Simulation summary

HSE03 predicts that the tetragonal intermetallic SrAgBi (001) surface (P4/nmm) (15.0 Å film) has a computed bandgap energy of 0.00 eV.

r²SCAN0+SOC gives Cd7ZnS2Se6 (Pm) a computed maximum gap around the Fermi energy of 2.441 eV and a computed HOMO-LUMO gap of 2.441 eV.

DFT (LDA) predicts that rhombohedral Cs2K2CdP2 (cesium potassium cadmium phosphide) (R-3m) has a conduction-band effective mass of 0.30 m_e.

DFT-PBEsol gives the point defect Rh_Al in tetragonal CuAlTe2 (copper aluminum telluride) (I-42d) (1 in 8) (remark: doubtful) a substitution energy of 1.38 eV.

r²SCAN+rVV10+SOC gives a (110)-oriented surface of monoclinic La6Co2N (lanthanum cobalt nitride) (C2/m) (14.9 Å film) a density of states within about 0.2 eV of the Fermi energy of 0.915 states/eV per atom.

DFT-PBEsol gives tetragonal intermetallic ZrAgSn2 (P4/mmm) a mean atomic volume of 20.8 Å^3/atom.

B3LYP gives CdHgTe2 (P3m1) a computed maximum gap around the Fermi energy of 0.836 eV and a computed HOMO-LUMO gap of 0.836 eV.

SevenNet-0+D3(BJ) (machine-learned potential) gives monoclinic Ba2Si3O8 (P2_1/c) a ΔE_f of -3.06 eV atom⁻¹. Experiment gives it a formation enthalpy of -1000.2 kcal/mol (298 K).

DFT-r2SCAN gives CuAu11Si2 (Cm) (close pair) a density of states within about 0.4 eV of the Fermi energy of 0.300 states/eV per atom and a pair interaction energy (negative = attractive) of 0.013 eV.

DFT-r2SCAN predicts that hexagonal Nb4InGaC2 (niobium indium gallium carbide) (P-6m2) has a lattice parameter a of 3.160 Å and a c-axis lattice parameter of 14.00 Å.

DFT-PBEsol predicts that the point defect Hf_Ti (site 2 of 4) in monoclinic Ti5NbC3 (titanium niobium carbide) (C2/m) (1 in 20) has a density of states within about 0.4 eV of the Fermi energy of 0.623 states/eV per atom.

DFT-r2SCAN predicts that Co2NiPt7Pd2 (I4mm) has a magnetic moment of 0.69 Bohr magnetons per atom.

DFT-PBEsol predicts that Zr2FeSi2 (P4/mbm) has a computed bandgap energy of 0.00 eV.

DFT-r2SCAN predicts that monoclinic YSc3Al2N6 (yttrium scandium aluminum nitride) (Cm) has a ΔE_f of -1.75 eV atom⁻¹.

DFT-PBEsol predicts that the point defect Sn_Sb in monoclinic Na2ScSbSe4 (P2/m) (1 in 4) has a substitution energy of -0.14 eV.

DFT-HSE06 predicts that a (010)-oriented surface of orthorhombic Pt3In2Sb (platinum indium antimonide) (Cmcm) (7.1 Å film) has a density of states within about 0.2 eV of the Fermi energy of 0.253 states/eV per atom.